First-principles data

| Compound | Space group | System | Method | Remark | Result |
|---|---|---|---|---|---|
| HCOO* dissociation to CO₂* + H* at the (110) surface of molybdenum | - | - | rev-vdW-DF2 | this method missed its lab check | barrier height from the adsorbed reactant to the transition state 0.64 eV |
| OH-terminated α-cristobalite SiO₂(101) with 4.9 OH nm⁻² as single silanols | - | reaction O-SiH3* + NH2 → O-SiH2* + NH3 (hydrogen abstraction by a radical; following O-H* + SiH3(NiPr2) → O-SiH3* + HNiPr2; the grafted Si is bonded to one O of the surface), lateral cell size 1.63 nm² | HSE06-D3(BJ)//r2SCAN+rVV10 with a CCSD(T) cluster correction | not checked against measurements; no other adsorption site was searched | energy change on reactant adsorption (adsorbed minus separated) -0.46 eV |
| 2×1-reconstructed Si(100) with both atoms of each dimer terminated by one H apiece | - | reaction Si-H* + Mo(C6H6)2 → Si-Mo(C6H6)(C6H6·H)*, 1.18 nm² surface unit cell, gas-phase pressure of 10 Pa | transition-state theory on HSE06-D3(BJ)//r2SCAN+rVV10 | r2SCAN+rVV10 missed its lab check on sticking probabilities; a lower path may exist; with estimated vibrations | common logarithm of the forward reaction rate coefficient (per second, from the adsorbed state) at 250 °C -7.2 |
| bare Pt(111) versus amorphous SiO2 with 4.1 OH per nm² | - | initial uptake of MoCl5 after the inhibitor (dimethylamino)trimethylsilane (100 Pa; a full layer wherever it stays), precursor at 10 Pa | transition-state theory on rev-vdW-DF2//r2SCAN+rVV10 (no better than guessing on published processes) | this method missed its lab check on sticking probabilities; first steps on ideal surfaces, not a film's selectivity; one patch of a glass that a learned potential made; the limits are for a further step that takes 1 s or no time; the slab has a lower form; this approach missed its lab check on selectivity; uptake on Pt(111) is rough | minimum log10 ratio of the uptake rate on Pt(111) to that on SiO₂ at 250 °C 13.8; orders of magnitude by which uptake on Pt(111) is faster than on SiO₂ at 250 °C, upper limit 17.3 |
| gaseous Rh(O2CH) | - | name: (formato)rhodium | ωB97M-V//ωB97X-D3(BJ) | the singlet is spin-contaminated, so the true gap may differ much | singlet energy relative to the triplet (without ZPE) 0.22 eV |
| TiO₂/SnO₂ superlattice (rutile phase, (001) stacking) | - | 1 and 3 cation planes in turn, stress-free, space group Cmmm, the ideal rutile cell's axes a ≤ b, single domain at 0 K and fixed strain | r2SCAN+rVV10 with PBEsol's Born charges and ε∞ | this method missed its lab check; undoped rutile TiO2 comes out much too soft | Tr(ε_static)/3 19.9; static dielectric constant along the stacking direction 18.7; total (electronic + ionic) dielectric constant along a 20.5; ε_b(0) 20.5; static permittivity parallel to the c axis 18.7 |
| neutral Na atom interacting with a neutral Te atom in vacuum | - | state: lowest found, energy reference: free atoms | scalar-relativistic Hartree-Fock | not checked against measurements; the basis may hold a barely bound electron too tightly | two-body interaction energy at 0.2 Å separation 10218.2 eV; two-body interaction energy at 0.4 Å separation 2081.4 eV |
| NiSi | Pnma | MnP-type structure, axes b < a < c, in shear on (001) along [010], other stresses relaxed | r2SCAN meta-GGA | - | lowest Christoffel eigenvalue ρv² over all propagation directions at 8.8% shear strain 22.8 GPa |